First-principles data

* the gas-phase protolysis TiHI3 + H2 → TiH2I2 + HI: collision-limit rate theory on ωB97M-V//ωB97X-D3(BJ) (remark: this method missed its lab check on rates; no saddle was found, and the real rate may be far lower; the pair may lose H2 instead) log10 of an upper bound on the reaction probability per collision (100 °C, high-pressure limit) -21.8, log10 of an upper bound on the reaction probability per collision (200 °C, high-pressure limit) -16.9, log10 of an upper bound on the reaction probability per collision (300 °C, high-pressure limit) -13.7, log10 of an upper bound on the reaction probability per collision (400 °C, high-pressure limit) -11.4
* α-quartz SiO₂, fluorine-vacancy pair (F_O–V_O), net spin 1 μB at charge 0 and 0 μB at charge -1, in a metastable form at charge 0: HSE (remark: it has rearranged away from the named sites) transition level above valence band (0/-1) 4.31 eV, transition level below conduction band (0/-1) 3.51 eV
* clean (111) surface of platinum, Si atom (in Cl3Si; bonded to 3 Cl, and to Pt of the surface) of the adsorbed product of the step SiCl4 → SiCl3* + Cl*, coverage 0.94 per nm²: r2SCAN ΔSCF on r2SCAN+rVV10 geometries (remark: its lab check passed, but had no case like this; the program warned about the relaxation's electronic state; the product may have lower forms) core-level Si 2p3/2 binding energy (from the Fermi level, calibrated to one measured line) 101.42 eV
* fluorinated (001) surface of monoclinic HfO₂ with a bridging F coverage of 7.6 nm⁻², N atom (bonded to 2 C and Si, and to Hf of the surface) of intact adsorbed SiMe3(NMe2), coverage 0.95 per nm²: PBEsol ΔSCF on r2SCAN+rVV10 geometries (remark: its lab check passed, but had no case like this; one of several forms of this termination; the surface is metastable, as it has a lower form) core-level N 1s binding energy (from the vacuum level of the adsorbate-free surface, calibrated to one measured line) 404.74 eV
* corundum (Al₂O₃), mercury on the aluminum site, charge 0, spin 1/2, about C1 symmetry, nucleus: O with 3 Al at 1.83 to 1.98 Å and 1 Hg at 2.05 Å, 4.13 Å from the atom with the most spin: DD-PBE0 on HSE06 geometries isotropic ¹⁷O hyperfine coupling a -42.2 MHz, axial ¹⁷O hyperfine coupling b (A∥ = a + 2b) -37.7 MHz, quadrupole coupling eQVzz/h of ¹⁷O -5.44 MHz, net spin on the atom (in its Voronoi cell) 0.209 electrons
* O vacancy with added H and F near the interface of SiO2 on the polar faces of 4H-SiC, 0.9 Å into the amorphous SiO2 from interface 1, the Si face, (0001), of 4H-SiC against SiO2: HSE (remark: one site in one model; its depth differs with its charge; not checked against measurements) passivation reaction energy (negative if exothermic) exchanging atoms with H2 molecules and F2 molecules (Fermi level at mid-gap of 4H-SiC) -3.77 eV, passivation reaction energy (negative if exothermic) from HF (Fermi level at mid-gap of 4H-SiC) -0.86 eV
* amorphous oxide of Ga and Zn in the atomic ratio 5:1, O atom (neighbours Ga at 1.85 Å (which has 4 O), Ga at 1.92 Å (4 O), Ga at 1.99 Å (4 O); 2.22 Å from the defect) at an O vacancy (charge +2; the missing O was bonded to 4 Ga; nearest metals Ga at 1.9 Å, Ga at 2.1 Å, Ga at 2.2 Å, Ga at 2.4 Å and Ga at 3.6 Å), 1 eV broadening, energy scale calibrated to ZnO's measured peak: r2SCAN with half a core hole (remark: such values missed their lab check; a learned potential made the glass) onset of the O K-edge absorption (where the cross-section reaches 0.25 Mb) 532.78 eV, centroid of the O K-edge absorption (over 528 to 548 eV) 538.96 eV, peak energy of the O K-edge absorption (1st of 2 peaks) 534.6 eV, peak energy of the O K-edge absorption (2nd of 2 peaks) 537.9 eV
* amorphous oxide of In and Ga in the atomic ratio 1:2, O atom (bonded to 2 In and 1 Ga; 3.79 Å from the defect) at an O vacancy (charge +2; the missing O was bonded to 3 In and 1 Ga; nearest metals Ga at 2.3 Å, In at 2.3 Å, In at 2.4 Å, In at 2.7 Å and Ga at 2.9 Å): r²SCAN (remark: not checked against measurements; a learned potential made the glass; without the cell's charged background, about 0.2 eV higher per unit of positive charge; with the core hole its sign may differ) initial-state O 1s binding-energy shift (relative to its element's mean in the defect-free film) -0.85 eV, initial-state O 1s binding-energy shift (relative to the same atom without the defect) -0.05 eV
* the reaction HCHO* → HCO* + H* on Ir(111) precovered with 1.9 hfac per nm², 1.61 nm² cell, hfac: hexafluoroacetylacetonate: harmonic transition-state theory on rev-vdW-DF2 (remark: this method missed its lab check on clean surfaces' barriers; the saddle is mainly another motion than the bond's breaking) log10 of the forward rate constant in s⁻¹ (200 °C) 10.8, log10 of the forward rate constant in s⁻¹ (300 °C) 11.2, log10 of the forward rate constant in s⁻¹ (400 °C) 11.5, log10 of the backward rate constant in s⁻¹ (300 °C, per site at unit coverages) 5.0
* Br adsorbed on clean Rh(111), coverage 12.1 nm⁻², reaction Br(g) → Br(surface), 0.75 nm² cell: r2SCAN+rVV10 (remark: this method missed its lab check; a rebuilt layer, which a real surface needn't reach; r2SCAN+rVV10's magnetism here may be an artefact) mean reaction energy (from zero up to this coverage) -2.59 eV
* β-Ga₂O₃, calcium-lithium pair (Ca_Ga–Li_Ga), in its lowest form at each charge: HSE (remark: the supercell may bias an open shell's anisotropy; not checked against measurements) change in formation energy at a hydrostatic volume change of -1.5% (charge 0) 234 meV, change in formation energy at a hydrostatic volume change of +1.5% (charge 0) -254 meV, change in formation energy at -2% biaxial strain in the (001) plane (charge 0) 505 meV, change in formation energy at +2% biaxial strain in the (001) plane (charge 0) -665 meV, change in formation energy at -1% strain under uniaxial stress along [100] (charge 0) 94 meV, change in formation energy at +1% strain under uniaxial stress along [100] (charge 0) -103 meV
* amorphous oxide of Ga and Zn in the atomic ratio 1:5, O atom (bonded to 4 Zn; 3.20 Å from the defect) at an O vacancy holding two H (charge +2; as one H on metal and a hydroxyl; the missing O was bonded to 4 Zn; nearest metals Zn at 1.9 Å, Zn at 1.9 Å, Zn at 2.3 Å, Zn at 2.9 Å and Zn at 3.1 Å): HSE06 on r2SCAN geometries (remark: such values missed their lab check; a learned potential made the glass) quadrupole coupling C_Q of ¹⁷O 2.07 MHz
* diamond cubic Si (space group Fd3̄m, cubic), bismuth-platinum pair (Bi_Si–Pt_Si), charge +1, atom: Bi with 3 Si at 2.57 to 2.65 Å and 1 Pt at 2.62 Å, part of the defect: HSE06 ΔSCF on r2SCAN geometries (remark: such values missed their lab check, which had only other elements; the ground state's spin is unsure; one k-point can split like atoms by about 0.3 eV; the frozen core may make Bi's shifts too large) core-level Bi 4f binding-energy shift (relative to Bi on Si's site at charge +1) -0.43 eV
* HCOOH* dissociation to HCOO* and H* on the Mo(110) surface with 2.3 preadsorbed EtCp ligands per nm², 1.75 nm² cell: harmonic transition-state theory on r2SCAN+rVV10//rev-vdW-DF2 (remark: the same calculation in rev-vdW-DF2 missed its lab check on clean surfaces' barriers) log10 of the forward rate constant in s⁻¹ (200 °C) 10.0, log10 of the forward rate constant in s⁻¹ (300 °C) 10.6, log10 of the forward rate constant in s⁻¹ (400 °C) 10.9, log10 of the backward rate constant in s⁻¹ (300 °C, per site at unit coverages) -3.4
* fluorinated monoclinic ZrO2(-111), with 18.0 F per nm², ligand transfer F* + AlCl(CH3)2 → Cl* + AlF(CH3)2, which hands Cl to a top Zr atom (originally bonded to 5 F and 3 O; already with 1 Cl in place of as many F), 1.33 nm² cell: transition-state theory on ωB97M-V//r2SCAN+rVV10 (remark: r2SCAN+rVV10 missed its lab check on barriers; a lower path may exist; the products lie above the transition state; the starting surface has a lower form; the surface is metastable, as it has a lower form) log10 of the rate of crossing the barrier in s⁻¹ (from the gas at 1 Torr, per free site, 350 °C) 4.3, log10 of the rate constant of crossing the barrier in s⁻¹ (from the adsorbed state, 150 °C) 3.3, log10 of the rate constant of crossing the barrier in s⁻¹ (from the adsorbed state, 250 °C) 5.0, log10 of the rate constant of crossing the barrier in s⁻¹ (from the adsorbed state, 350 °C) 6.2
* gas-phase dissociative electron attachment e⁻ + La(NH2)(OEt)2 → La(NH2)(OEt)⁻ + OEt: CCSD(T)//ωB97X-D3(BJ) (remark: not checked against measurements; a structure keeps a stray imaginary mode) thermochemical threshold energy at 0 K 3.93 eV
* amorphous In-Zn oxide (In:Zn = 5:1), O atom (bonded to 3 In; 3.15 Å from the defect) at an O vacancy (charge +2; the missing O was bonded to 3 In; nearest metals In at 2.3 Å, In at 2.5 Å, In at 3.2 Å, In at 3.6 Å and In at 3.7 Å): r²SCAN (remark: such values missed their lab check; a learned potential made the glass; includes a lasting rearrangement of the glass) quadrupole coupling C_Q of ¹⁷O 5.09 MHz, field-gradient asymmetry η 0.36
* Al₂Cu (space group I4/mcm, tetragonal), cadmium on the copper site, rich limits set by the pure elements or spontaneous vacancies, ignoring other compounds: optB86b-vdW on r2SCAN geometries (remark: not checked against measurements) solution energy (Cu-rich, Cd from bulk Cd) 1.55 eV, solution energy (Al-rich, Cd from bulk Cd) 1.07 eV
* rutile GeO2 (space group P42/mnm), C on O's site, charge -1, 1 unpaired electron: HSE06 (partly with r2SCAN force constants) + T-matrix (remark: not checked against measurements; the defect's scattering is probably a little low; a charged defect's resonance can depend on the cell's size; leaves out scattering by the defect's spin or reorientation) lowest resonant phonon-scattering frequency (sharp or broad, from the scattering phase shifts) 6.2 THz
* the transition state in the aqueous oxidation of the Ge-H bond of Ge(GeH3)3-H (a cluster model of germanium) by H2O2 with F⁻, 3 further explicit waters, etchant at 1 mol/L, its parts already together, one-step oxidation; at this point: Ge-O forms, H-O forms, Ge-H breaks, O-O breaks and H transfer: B3LYP-D4/C-PCM Ge-H distance (bond to the leaving group) 1.660 Å, magnitude of the imaginary frequency 838 cm-1, Ge-O distance (forming bond) 2.966 Å, angle between the forming bond and the bond to the leaving group 7 degrees
* oxygen vacancy near the a-SiO₂/β-Ga₂O₃(2̄01) interface, 0.4 Å into the amorphous SiO2 from interface 2, at a site bonded to 2 Ga + 1 Si: TASK (remark: one site in one model; the same calculation in HSE06 missed its lab check) transition level above valence band of β-Ga2O3 (+2/+1) 2.50 eV, transition level above valence band of β-Ga2O3 (+1/0) 3.09 eV
* gas-phase abstraction Ru(MeCp)2 + NH2 → Ru(cyclo[C(CH2)CHCHCHCH])(MeCp) + NH3: PBE0-D3(BJ)//ωB97X-D3(BJ) (remark: the same calculation in ωB97M-V missed its lab check on transition metals' reaction enthalpies) reaction enthalpy at 298 K -60.7 kJ/mol
* Sn (space group I4₁/amd, tetragonal), white-tin-type structure, in tension along [001], other stresses relaxed: r²SCAN (remark: past the first instability in r2SCAN) transverse strain (perpendicular to the load and to [100], at 20% tensile strain) -4.5 %
* wurtzite AlN (space group P63mc), Ga on Al's site next to Zr on Al's site, charge 0, spin 1/2, about Cs symmetry, nucleus: Al with 4 N at 1.85 to 1.90 Å, 3.21 Å from the atom with the most spin, mean of 2 alike: HSE (remark: the isotropic part lacks core polarization) isotropic ²⁷Al hyperfine coupling a 19.0 MHz, axial ²⁷Al hyperfine coupling b (A∥ = a + 2b) 1.37 MHz